Relaxed structures from a DFT study of interstitial Hf at the Lomer edge dislocation in Si (Fd-3m)

They can include metastable forms and reference structures, such as a clean host or a free molecule. Learned potentials proposed many of the starting structures, and made any amorphous part.

The defect in the dipole's cell (HfSi560, charge +1, net moment 1 μB), relaxed in r2SCAN:
561
Lattice="19.118 -19.3038 -1.9265 19.1181 19.3038 1.9234 0 0 15.3992" pbc="T T T"
Si 19.209 -17.245 0.001
Si 21.224 -15.862 -0.002
Si 17.417 -15.817 0.007
Si 15.89 -11.683 -0.002
Si 19.63 -11.735 -0.001
Si 23.467 -11.733 -0.003
Si 12.123 -11.562 -0.002
Si 25.446 -10.372 -0.003
Si 10.193 -10.295 -0.002
Si 14.046 -10.297 -0.002
Si 17.78 -10.321 -0.002
Si 21.551 -10.342 -0.002
Si 8.274 -6.474 -0.001
Si 12.112 -6.474 -0.001
Si 15.819 -6.313 -0.001
Si 19.518 -6.197 -0.002
Si 23.377 -6.175 -0.003
Si 27.309 -6.07 -0.002
Si 31.308 -6.065 -0.003
Si 10.193 -5.238 -0.001
Si 6.493 -5.024 -0.001
Si 13.894 -5.024 -0.001
Si 17.568 -4.816 -0.002
Si 21.378 -4.807 -0.002
Si 25.264 -4.75 -0.002
Si 29.305 -4.71 -0.002
Si 33.357 -4.747 -0.003
Hf 29.329 -1.511 -0.004
Si 9.003 -1.245 -0.001
Si 11.384 -1.245 -0.001
Si 5.417 -0.765 0
Si 14.969 -0.764 -0.002
Si 1.554 -0.708 0
Si 18.835 -0.708 -0.001
Si 22.697 -0.671 -0.002
Si 35.929 -0.669 -0.003
Si 26.529 -0.54 -0.003
Si 32.113 -0.531 -0.003
Si 18.862 -18.59 1.925
Si 17.592 -14.47 1.932
Si 21.399 -14.493 1.924
Si 19.541 -13.096 1.926
Si 23.398 -13.134 1.923
Si 15.823 -12.997 1.921
Si 10.193 -9.015 1.923
Si 14.045 -9.013 1.923
Si 17.777 -8.986 1.924
Si 21.545 -8.954 1.924
Si 25.438 -8.942 1.926
Si 29.311 -8.928 1.922
Si 8.263 -7.749 1.924
Si 12.123 -7.748 1.923
Si 15.888 -7.625 1.924
Si 19.62 -7.563 1.923
Si 23.462 -7.57 1.925
Si 27.363 -7.497 1.927
Si 10.193 -3.993 1.924
Si 6.587 -3.724 1.924
Si 13.8 -3.724 1.924
Si 17.375 -3.461 1.923
Si 21.189 -3.437 1.923
Si 25.109 -3.343 1.908
Si 33.513 -3.34 1.907
Si 29.3 -3.219 1.924
Si 8.506 -2.477 1.924
Si 11.881 -2.478 1.924
Si 4.994 -2.098 1.925
Si 15.393 -2.097 1.924
Si 19.18 -2.05 1.924
Si 23.023 -2.019 1.926
Si 35.6 -2.018 1.924
Si 26.951 -1.853 1.916
Si 31.68 -1.842 1.911
Si 7.942 1.896 1.924
Si 12.446 1.896 1.924
Si 3.945 2.024 1.925
Si 16.443 2.024 1.924
Si 20.298 2.057 1.925
Si 24.072 2.127 1.948
Si 34.557 2.132 1.948
Si 27.623 2.436 1.93
Si 31.006 2.439 1.932
Si 10.193 3.113 1.924
Si 6.048 3.346 1.924
Si 14.339 3.345 1.925
Si 18.283 3.441 1.924
Si 22.092 3.484 1.932
Si 25.708 3.711 1.918
Si 32.919 3.714 1.919
Si 29.313 3.958 1.908
Si 8.256 7.484 1.924
Si 12.131 7.484 1.924
Si 16.038 7.57 1.924
Si 19.877 7.568 1.924
Si 23.615 7.62 1.922
Si 27.383 7.741 1.922
Si 10.194 8.925 1.924
Si 14.059 8.933 1.924
Si 17.954 8.96 1.924
Si 21.726 8.983 1.923
Si 25.459 9.006 1.922
Si 23.686 12.991 1.923
Si 16.126 13.131 1.924
Si 19.985 13.106 1.923
Si 18.125 14.498 1.923
Si 21.936 14.487 1.923
Si 19.207 -17.245 3.849
Si 21.223 -15.864 3.848
Si 15.888 -11.684 3.847
Si 23.467 -11.733 3.85
Si 12.121 -11.565 3.846
Si 10.193 -10.295 3.848
Si 14.044 -10.299 3.847
Si 17.779 -10.322 3.848
Si 21.552 -10.341 3.849
Si 8.274 -6.475 3.849
Si 12.112 -6.474 3.849
Si 15.82 -6.313 3.849
Si 19.522 -6.196 3.848
Si 23.388 -6.162 3.845
Si 27.333 -6.035 3.841
Si 31.291 -6.034 3.84
Si 10.193 -5.239 3.849
Si 6.493 -5.024 3.849
Si 13.894 -5.024 3.849
Si 17.57 -4.817 3.848
Si 21.383 -4.805 3.848
Si 25.276 -4.729 3.844
Si 33.347 -4.728 3.843
Si 9.003 -1.245 3.849
Si 11.384 -1.245 3.85
Si 14.97 -0.764 3.849
Si 18.836 -0.708 3.85
Si 35.921 -0.664 3.85
Si 7.549 0.546 3.849
Si 12.837 0.546 3.849
Si 16.775 0.671 3.849
Si 20.644 0.714 3.849
Si 10.194 4.574 3.849
Si 6.172 4.743 3.849
Si 14.216 4.742 3.85
Si 18.108 4.81 3.85
Si 25.614 5.015 3.845
Si 33.011 5.017 3.845
Si 29.312 5.216 3.835
Si 8.233 6.037 3.85
Si 12.154 6.037 3.85
Si 16.107 6.17 3.85
Si 23.684 6.305 3.845
Si 27.397 6.462 3.843
Si 31.227 6.463 3.843
Si 17.959 10.349 3.85
Si 21.728 10.318 3.848
Si 25.46 10.29 3.847
Si 19.884 11.74 3.849
Si 23.617 11.678 3.848
Si 22.129 15.842 3.848
Si 18.316 15.867 3.848
Si 20.325 17.254 3.848
Si 17.405 -15.83 3.852
Si 19.631 -11.733 3.85
Si 25.446 -10.371 3.851
Si 29.311 -4.591 3.888
Si 5.417 -0.765 3.85
Si 1.552 -0.708 3.851
Si 22.704 -0.665 3.851
Si 26.625 -0.522 3.854
Si 32.003 -0.519 3.854
Si 3.612 0.67 3.85
Si 24.5 0.78 3.861
Si 34.127 0.783 3.86
Si 28.124 1.224 3.859
Si 30.502 1.226 3.86
Si 21.915 4.831 3.856
Si 19.966 6.206 3.852
Si 14.066 10.363 3.852
Si 16.042 11.734 3.851
Si 12.14 11.809 3.852
Si 18.858 -18.59 5.773
Si 17.59 -14.474 5.773
Si 21.399 -14.493 5.773
Si 19.539 -13.099 5.773
Si 23.398 -13.134 5.774
Si 15.826 -12.994 5.773
Si 10.193 -9.016 5.774
Si 14.044 -9.016 5.773
Si 17.777 -8.987 5.773
Si 21.55 -8.949 5.771
Si 25.445 -8.928 5.771
Si 29.312 -8.919 5.77
Si 8.263 -7.75 5.774
Si 12.123 -7.749 5.774
Si 15.887 -7.627 5.773
Si 19.621 -7.563 5.773
Si 23.467 -7.563 5.771
Si 27.373 -7.476 5.774
Si 10.193 -3.993 5.774
Si 6.585 -3.724 5.774
Si 13.802 -3.724 5.774
Si 17.382 -3.461 5.773
Si 21.205 -3.436 5.773
Si 25.15 -3.338 5.773
Si 33.474 -3.338 5.772
Si 29.313 -3.078 5.777
Si 8.505 -2.478 5.774
Si 11.881 -2.478 5.774
Si 4.99 -2.098 5.774
Si 15.396 -2.098 5.773
Si 19.189 -2.052 5.774
Si 23.044 -2.018 5.774
Si 35.58 -2.017 5.773
Si 27.039 -1.886 5.769
Si 31.586 -1.885 5.768
Si 7.942 1.896 5.774
Si 12.446 1.896 5.774
Si 3.944 2.024 5.775
Si 16.444 2.024 5.774
Si 20.299 2.058 5.774
Si 24.085 2.112 5.78
Si 34.54 2.114 5.779
Si 27.621 2.473 5.774
Si 31.005 2.474 5.775
Si 10.193 3.113 5.774
Si 6.048 3.345 5.774
Si 14.339 3.345 5.775
Si 18.283 3.44 5.774
Si 22.102 3.472 5.777
Si 25.698 3.718 5.773
Si 32.926 3.72 5.773
Si 29.312 3.985 5.77
Si 8.257 7.486 5.775
Si 12.13 7.486 5.775
Si 16.038 7.57 5.776
Si 19.875 7.571 5.775
Si 23.617 7.619 5.771
Si 27.385 7.738 5.77
Si 10.194 8.929 5.775
Si 14.059 8.933 5.777
Si 17.953 8.962 5.775
Si 21.727 8.982 5.772
Si 25.461 9.004 5.771
Si 23.685 12.99 5.773
Si 16.117 13.142 5.771
Si 19.983 13.107 5.774
Si 18.121 14.499 5.774
Si 21.934 14.486 5.773
Si 19.207 -17.246 7.696
Si 21.222 -15.865 7.697
Si 17.404 -15.831 7.694
Si 15.889 -11.684 7.7
Si 19.633 -11.731 7.696
Si 23.47 -11.728 7.697
Si 12.121 -11.565 7.701
Si 25.449 -10.363 7.697
Si 10.193 -10.295 7.7
Si 14.044 -10.299 7.7
Si 17.779 -10.321 7.699
Si 21.554 -10.338 7.696
Si 8.274 -6.475 7.699
Si 12.113 -6.474 7.698
Si 15.821 -6.313 7.698
Si 19.523 -6.196 7.697
Si 23.39 -6.163 7.697
Si 27.347 -6.023 7.697
Si 31.278 -6.023 7.697
Si 10.193 -5.239 7.699
Si 6.492 -5.025 7.699
Si 13.895 -5.025 7.698
Si 17.571 -4.817 7.697
Si 21.386 -4.806 7.697
Si 25.28 -4.736 7.697
Si 33.343 -4.736 7.697
Si 29.312 -4.559 7.697
Si 9.003 -1.245 7.698
Si 11.384 -1.245 7.699
Si 5.415 -0.765 7.699
Si 14.971 -0.765 7.698
Si 1.548 -0.708 7.699
Si 18.84 -0.708 7.698
Si 22.711 -0.664 7.698
Si 35.914 -0.663 7.696
Si 26.649 -0.535 7.697
Si 31.977 -0.535 7.697
Si 7.548 0.546 7.699
Si 12.838 0.546 7.699
Si 3.61 0.669 7.699
Si 16.777 0.67 7.698
Si 20.648 0.713 7.698
Si 24.514 0.773 7.698
Si 34.111 0.775 7.696
Si 28.122 1.239 7.697
Si 30.504 1.24 7.697
Si 10.194 4.574 7.699
Si 6.172 4.744 7.699
Si 14.215 4.743 7.699
Si 18.108 4.81 7.699
Si 21.917 4.828 7.698
Si 25.608 5.021 7.697
Si 33.016 5.023 7.697
Si 29.312 5.231 7.697
Si 8.233 6.039 7.7
Si 12.154 6.039 7.7
Si 16.107 6.17 7.7
Si 19.967 6.204 7.699
Si 23.68 6.309 7.698
Si 27.393 6.467 7.697
Si 31.231 6.468 7.697
Si 21.728 10.317 7.698
Si 25.461 10.287 7.698
Si 14.06 10.376 7.697
Si 17.956 10.353 7.698
Si 16.039 11.741 7.698
Si 19.884 11.74 7.698
Si 23.618 11.676 7.698
Si 12.132 11.828 7.7
Si 22.123 15.842 7.698
Si 18.3 15.869 7.699
Si 20.316 17.252 7.698
Si 18.862 -18.59 9.621
Si 17.592 -14.47 9.614
Si 21.399 -14.493 9.62
Si 19.541 -13.096 9.618
Si 23.398 -13.134 9.62
Si 15.823 -12.998 9.625
Si 10.193 -9.015 9.624
Si 14.046 -9.013 9.623
Si 17.779 -8.985 9.623
Si 21.549 -8.951 9.623
Si 25.445 -8.929 9.623
Si 29.312 -8.919 9.624
Si 8.263 -7.749 9.624
Si 12.124 -7.748 9.624
Si 15.889 -7.625 9.623
Si 19.622 -7.562 9.622
Si 23.466 -7.564 9.623
Si 27.373 -7.477 9.62
Si 10.193 -3.993 9.623
Si 6.585 -3.724 9.623
Si 13.802 -3.723 9.623
Si 17.382 -3.461 9.622
Si 21.205 -3.436 9.621
Si 25.15 -3.338 9.621
Si 33.474 -3.338 9.622
Si 29.312 -3.078 9.617
Si 8.505 -2.478 9.623
Si 11.881 -2.478 9.623
Si 4.99 -2.098 9.624
Si 15.396 -2.097 9.623
Si 19.189 -2.052 9.622
Si 23.044 -2.018 9.621
Si 35.58 -2.017 9.62
Si 27.039 -1.886 9.624
Si 31.586 -1.885 9.626
Si 7.942 1.896 9.623
Si 12.446 1.896 9.623
Si 3.944 2.023 9.623
Si 16.444 2.024 9.622
Si 20.3 2.057 9.622
Si 24.085 2.112 9.615
Si 34.54 2.114 9.614
Si 27.621 2.473 9.619
Si 31.005 2.474 9.619
Si 10.193 3.112 9.623
Si 6.048 3.345 9.623
Si 14.339 3.345 9.623
Si 18.284 3.439 9.623
Si 22.102 3.472 9.619
Si 25.699 3.718 9.622
Si 32.926 3.72 9.621
Si 29.312 3.984 9.624
Si 8.258 7.489 9.623
Si 12.13 7.489 9.623
Si 16.036 7.575 9.623
Si 19.874 7.572 9.621
Si 23.616 7.619 9.624
Si 27.384 7.738 9.625
Si 10.194 8.935 9.623
Si 14.056 8.941 9.623
Si 17.951 8.964 9.623
Si 21.726 8.982 9.624
Si 25.461 9.004 9.624
Si 23.684 12.99 9.622
Si 16.116 13.14 9.624
Si 19.981 13.107 9.623
Si 18.119 14.498 9.623
Si 21.933 14.486 9.622
Si 19.209 -17.246 11.545
Si 21.224 -15.862 11.546
Si 17.417 -15.817 11.538
Si 15.89 -11.683 11.548
Si 19.629 -11.735 11.546
Si 23.467 -11.733 11.544
Si 12.123 -11.562 11.549
Si 25.446 -10.371 11.543
Si 10.193 -10.295 11.549
Si 14.046 -10.297 11.548
Si 17.78 -10.321 11.548
Si 21.551 -10.343 11.545
Si 8.274 -6.474 11.549
Si 12.113 -6.473 11.548
Si 15.821 -6.312 11.548
Si 19.522 -6.196 11.547
Si 23.388 -6.163 11.549
Si 10.193 -5.238 11.548
Si 6.492 -5.024 11.548
Si 13.895 -5.024 11.548
Si 17.571 -4.816 11.547
Si 21.384 -4.805 11.547
Si 29.31 -4.591 11.505
Si 9.003 -1.245 11.548
Si 11.384 -1.245 11.548
Si 5.417 -0.765 11.548
Si 14.97 -0.764 11.547
Si 1.552 -0.708 11.547
Si 18.836 -0.708 11.546
Si 22.704 -0.666 11.544
Si 35.921 -0.664 11.543
Si 26.625 -0.522 11.54
Si 32.002 -0.519 11.54
Si 7.549 0.546 11.548
Si 12.837 0.546 11.548
Si 3.612 0.67 11.548
Si 16.775 0.67 11.547
Si 20.644 0.713 11.546
Si 24.5 0.78 11.534
Si 34.127 0.783 11.533
Si 28.124 1.224 11.534
Si 30.502 1.226 11.535
Si 10.194 4.574 11.547
Si 6.172 4.744 11.547
Si 14.215 4.743 11.547
Si 18.108 4.81 11.546
Si 21.915 4.831 11.54
Si 25.614 5.015 11.549
Si 33.011 5.017 11.548
Si 8.233 6.039 11.547
Si 12.154 6.039 11.547
Si 16.107 6.17 11.546
Si 19.966 6.206 11.544
Si 23.684 6.305 11.55
Si 21.727 10.318 11.548
Si 25.459 10.29 11.548
Si 14.06 10.375 11.549
Si 17.956 10.352 11.549
Si 16.039 11.74 11.55
Si 19.883 11.741 11.548
Si 23.616 11.678 11.547
Si 12.132 11.828 11.547
Si 22.123 15.842 11.547
Si 18.3 15.869 11.547
Si 20.316 17.252 11.547
Si 27.332 -6.036 11.553
Si 31.29 -6.034 11.554
Si 25.276 -4.73 11.55
Si 33.347 -4.728 11.552
Si 29.312 5.216 11.558
Si 27.397 6.462 11.551
Si 31.227 6.463 11.551
Si 24.072 2.127 13.448
Si 34.556 2.132 13.445
Si 18.866 -18.585 13.473
Si 17.589 -14.475 13.472
Si 21.398 -14.494 13.472
Si 19.539 -13.099 13.472
Si 23.398 -13.134 13.471
Si 15.824 -12.995 13.473
Si 10.193 -9.014 13.473
Si 14.046 -9.013 13.473
Si 17.777 -8.986 13.472
Si 21.545 -8.955 13.471
Si 25.438 -8.942 13.468
Si 29.311 -8.928 13.472
Si 8.262 -7.748 13.473
Si 12.124 -7.748 13.473
Si 15.889 -7.625 13.473
Si 19.62 -7.563 13.471
Si 23.462 -7.571 13.469
Si 27.364 -7.497 13.467
Si 10.193 -3.993 13.473
Si 6.587 -3.723 13.473
Si 13.8 -3.723 13.473
Si 17.376 -3.461 13.472
Si 21.189 -3.437 13.472
Si 25.109 -3.344 13.486
Si 33.512 -3.339 13.486
Si 29.296 -3.221 13.47
Si 8.506 -2.477 13.473
Si 11.88 -2.478 13.473
Si 4.994 -2.097 13.474
Si 15.393 -2.097 13.472
Si 19.18 -2.05 13.472
Si 23.023 -2.02 13.47
Si 35.6 -2.018 13.469
Si 26.95 -1.854 13.478
Si 31.678 -1.841 13.483
Si 7.942 1.896 13.473
Si 12.446 1.896 13.473
Si 3.945 2.024 13.473
Si 16.443 2.024 13.472
Si 20.298 2.057 13.47
Si 27.622 2.437 13.463
Si 31.005 2.439 13.463
Si 10.193 3.113 13.473
Si 6.048 3.346 13.472
Si 14.339 3.345 13.472
Si 18.283 3.441 13.472
Si 22.092 3.483 13.464
Si 25.707 3.711 13.476
Si 32.919 3.714 13.475
Si 29.313 3.958 13.486
Si 8.257 7.485 13.472
Si 12.131 7.485 13.473
Si 16.039 7.57 13.471
Si 19.877 7.568 13.472
Si 23.615 7.62 13.472
Si 27.383 7.741 13.473
Si 10.194 8.929 13.472
Si 14.059 8.933 13.47
Si 17.954 8.96 13.472
Si 21.726 8.983 13.472
Si 25.459 9.006 13.473
Si 23.684 12.991 13.472
Si 16.117 13.142 13.476
Si 19.982 13.108 13.473
Si 18.121 14.499 13.473
Si 21.933 14.487 13.472
Si 7.549 0.547 15.398
Si 12.837 0.547 15.398
Si 3.613 0.672 15.399
Si 16.774 0.672 15.398
Si 20.641 0.718 15.397
Si 24.441 0.841 15.398
Si 34.193 0.85 15.397
Si 28.114 1.191 15.396
Si 30.519 1.195 15.397
Si 10.194 4.574 15.398
Si 6.171 4.742 15.398
Si 14.216 4.742 15.398
Si 18.108 4.81 15.398
Si 21.919 4.827 15.398
Si 25.611 5.016 15.397
Si 33.014 5.018 15.396
Si 29.312 5.223 15.397
Si 8.233 6.037 15.397
Si 12.155 6.037 15.398
Si 16.107 6.17 15.398
Si 19.968 6.203 15.398
Si 23.682 6.307 15.397
Si 27.394 6.464 15.397
Si 31.23 6.465 15.396
Si 17.959 10.348 15.397
Si 21.728 10.318 15.397
Si 25.459 10.29 15.397
Si 14.066 10.362 15.395
Si 16.042 11.734 15.396
Si 19.884 11.74 15.397
Si 23.616 11.679 15.397
Si 12.14 11.809 15.395
Si 22.129 15.843 15.398
Si 18.316 15.867 15.398
Si 20.325 17.254 15.397
